First-principles data

Calculations on Ag on Al's site in Ga7AlAs8 (F-43m) (an ordered alloy) with HSE06 hybrid DFT yield a nearest-neighbour Ag–As distance, charge state 0 of 2.50 angstrom, an off-center distance of the Ag dopant, charge state 0 of 0.01 angstrom, a nearest-neighbour Ag–As distance, charge state -1 of 2.50 angstrom and an off-center distance of the Ag dopant, charge state -1 of 0.01 angstrom.